Simulation summary

RuSnPb [Ima2] | SevenNet-l3i5 (machine-learned potential) | incompressibility: 90 GPa
BaSr2Zn3O6 [C2] | r2SCAN | incompressibility: 97 GPa
Mg2CdHg5Se2Te6 [P1] | PET-MAD-S 1.6+D3(BJ) (machine-learned potential) | incompressibility: 41 GPa
MgZr3 [Fmmm] | PBEsol | incompressibility: 86 GPa